DFT results

compound, space group, system, measured, functional, result
Be2Te3O8, C2/c, -, -, r2SCAN meta-GGA, ρ 4.56 g/cm3; E_compound − E_competing phases 43 meV/atom; atomization energy per atom 4.46 eV per atom
BiSeI (bismuth selenide iodide), "P321, no. 150", -, "BiSeI (Pnma): density 7.16 g/cm³ (298 K, X-ray)", rev-vdW-DF2, ρ 6.29 g/cm3; E_compound − E_competing phases 21 meV/atom
In3Ga4Al5As12, "I-4, no. 82", -, -, r2SCAN meta-GGA, ρ 4.76 g/cm3; E_compound − E_competing phases 10 meV/atom; atomization energy per atom 3.45 eV per atom
Ba2In2Te3, R-3m, -, -, r2SCAN+rVV10, ρ 5.53 g/cm3; E_compound − E_competing phases 44 meV/atom; atomization energy per atom 3.75 eV per atom
CsTi9AlSn2Bi4, "P-6m2, no. 187", -, -, r2SCAN+rVV10, ρ 6.76 g/cm3; E_compound − E_competing phases 64 meV/atom; atomization energy per atom 4.21 eV per atom; Fermi-level density of states 0.59 per eV per atom
SeO2, Pna21, -, "SeO2 (selenolite, P42/mbc): density 4.162 g/cm³", r2SCAN+rVV10, ρ 4.05 g/cm3; E_compound − E_competing phases 46 meV/atom; atomization energy per atom 3.51 eV per atom
Ba2Ca3O(O2)4, C2, -, -, r2SCAN meta-GGA, ρ 4.41 g/cm3; E_compound − E_competing phases 63 meV/atom; atomization energy per atom 4.78 eV per atom
Ca7LaCr7SiO32, I222, -, -, r2SCAN+U, ρ 3.33 g/cm3; E_compound − E_competing phases 34 meV/atom
Ti2SnN, "Pmmn, no. 59", -, -, r2SCAN meta-GGA, ρ 6.27 g/cm3; atomization energy per atom 5.42 eV per atom; Fermi-level density of states 0.55 per eV per atom
Zn2Si5O12, "P2, no. 3", -, -, r2SCAN meta-GGA, ρ 3.02 g/cm3; E_compound − E_competing phases 56 meV/atom; atomization energy per atom 5.86 eV per atom
CsPtGa4Si2, "P4/mmm, no. 123", -, -, r2SCAN meta-GGA, ρ 6.00 g/cm3; E_compound − E_competing phases 118 meV/atom; atomization energy per atom 3.60 eV per atom; Fermi-level density of states 0.29 per eV per atom
V2O5 (divanadium pentoxide), "P4/n, no. 85", treated as non-magnetic, "V2O5 (orthorhombic, Pmmn): density 3.35 g/cm³", r2SCAN+U, ρ 3.41 g/cm3